Calculated properties

crystal  system  method  remark  result
anatase TiO2 with 2 Sc for Ti and 2 Ta for Ti in 8 formula units  lowest arrangement found, stress-free, space group P-1  r2SCAN+rVV10  not checked against measurements  relative contribution of O orbitals to the VB edge 0.97; normalized projection of the CBM onto Ti atoms 0.96
Si(100)-(2×1), with one F on each dimer atom  recoil ejection of SiF from the surface, kick along the outward normal to the group SiF as a whole, which has 3 Si-Si bonds to the surface and whose Si lies 1.51 Å below the highest atom, 1.18 nm² cell at 0 K  r²SCAN  this method missed its lab check on differences between elements' cohesive energies  unrelaxed removal energy of neutral SiF (all atoms fixed) 6.23 eV